Computed values

Within r2SCAN+rVV10, monoclinic PbTi3O7(001) on hexagonal WS2(0001) is found to have a work of separation of 0.31 J/m2, a minimum atom–atom distance between film and substrate of 3.07 Å and an interfacial dipole of -0.13 eV.
cubic TiPtSn(100) on tetragonal K2UO4(001) was studied in r2SCAN+rVV10, where its work of separation equals 0.67 J/m2, its minimum atom–atom distance between film and substrate equals 2.11 Å and its interfacial dipole equals 1.99 eV.
Within r2SCAN+rVV10, tetragonal Ba2CaWO6(112) on rhombohedral Ba2NF(10-14) is found to have a work of separation of 1.05 J/m2, a minimum atom–atom distance between film and substrate of 2.56 Å and an interfacial dipole of 1.38 eV.
rock-salt ThGe(100) on orthorhombic NaAlF4(010) was studied in r2SCAN+rVV10 (remark: this method failed a lab check: work of separation), where its work of separation equals 0.35 J/m2.